| crystal | system | functional | remark | mean Bader charge on the bonded Ge neighbors before the kick [e] |
|---|---|---|---|---|
| Ge(100)-(2×1), with one SH and one H on each dimer, and every SH on the same side of the row | recoil ejection of SH from the surface, center-of-mass impulse on SH along the outward normal, with its S atom 0.23 Å below the highest atom and 1 S-Ge bond to the substrate, cell area 1.28 nm², T = 0 K | r²SCAN | Bader's method divides the host's own bonds unreliably | 0.32 |